[DFT (r2SCAN)] orthorhombic YGaSn2 [Pmma, orthorhombic], NM calculation: volume = 25 Å³/atom
[r²SCANh] Cs2Cd2O3 [P21/m]: enthalpy of formation = -1.2 eV/atom
[DFT (r2SCAN)] orthorhombic CoGeTe [Pbca, orthorhombic]: B_0 = 111 GPa
[HSEsol] monoclinic LiCaMgSiN3 [C2/m, monoclinic]: magnetization M = 0.0 μB/atom
[DFT (r2SCAN)] tetragonal KAg2SbS4 [I-42m, tetragonal]: magnetization M = 0.0 μB/atom
[r²SCAN+rVV10] orthorhombic LuPd [Cmcm, orthorhombic], (010) facet: work function Φ = 3.3 eV
[DFT (r2SCAN)] orthorhombic GaTi17O36 [Cmmm, orthorhombic]: calculated electronic band gap = 0.0 eV
[r²SCAN+D4] triclinic (C16H17ONSe)(C16H17O2N) [P1, triclinic], (011) facet: surface energy per unit area = 0.1 J m-2
[DFT (r2SCAN)] tetragonal CsOs8Si6As2 [P4/mmm, tetragonal]: B_0 = 107 GPa
[DFT (r2SCAN)] tetragonal Mn2Rh2Sb [P4/nmm, tetragonal]: G = 51 GPa, Young's modulus = 135 GPa
[DFT (PBEsol)] Hf10Ta6C15 [Im-3m]: G = 195 GPa, Young's modulus = 473 GPa
[DFT (r2SCAN)] hexagonal Hf2CuAl3 [P63/mmc, hexagonal]: spin polarization of the current (negative for minority spin) = -29 %, minimum plasma frequency over all directions = 2.91 eV, largest plasma energy ħω_p along any direction = 4.21 eV, resistivity–MFP product = 16.9 10⁻¹⁶ Ω m², best-axis ρλ product = 11.4 10⁻¹⁶ Ω m², worst-axis ρλ product = 22.2 10⁻¹⁶ Ω m²
[DFT (r2SCAN)] Cs2Pt4Ge3Si [Pnma]: density = 8.25 g/cc, ΔE vs. competing phases = 17 meV per atom, cohesive energy per atom = 4.57 eV/atom, N(E_F) = 0.21 per eV per atom
[r²SCAN+rVV10] rhombohedral BaBi2Ru8O24 [R-3, rhombohedral]: calculated electronic band gap = 0.9 eV
[DFT (r2SCAN)] rhombohedral PtCu2Be8Zn [R3m, rhombohedral]: density = 6.84 g/cc, cohesive energy per atom = 4.05 eV/atom, N(E_F) = 0.144 per eV per atom
[r²SCAN+rVV10] LiCd2Al5Te10 [P1]: magnetization M = 0.0 μB/atom
[DFT (PBEsol)] hexagonal AcAl2 [P6/mmm, hexagonal]: density = 5.76 g/cc, ΔE vs. competing phases = -29 meV per atom, N(E_F) = 0.71 per eV per atom
[DFT (r2SCAN)] triclinic Gd15CuSi8O40 [P1, triclinic]: density = 6.65 g/cc, ΔE vs. competing phases = 27 meV per atom, cohesive energy per atom = 6.78 eV/atom
[r²SCAN+rVV10] rhombohedral Na3ScF6 (sodium hexafluoroscandate) [R-3, rhombohedral], (12-32) facet: surface energy per unit area = 0.6 J m-2
[DFT (r2SCAN)] Hf3GeN2 [P63/mmc]: magnetization M = 0.0 μB/atom
[DFT (r2SCAN)] rhombohedral Hf5Tl2B8 [R-3m, rhombohedral]: enthalpy of formation = -0.8 eV/atom
[DFT (r2SCAN)] trigonal Au3Ti6N4 [P-31m, trigonal]: enthalpy of formation = -1.4 eV/atom
[DFT (r2SCAN)] CaPa3N4 [Cmmm], no spin: density = 10.92 g/cc, cohesive energy per atom = 6.71 eV/atom, N(E_F) = 0.70 per eV per atom
[HSE06 with spin-orbit coupling where it matters, over all directions] Nd2ThO4Te [P4/mmm] (remark: without spin-orbit coupling): electron band mass = 3.42 mₑ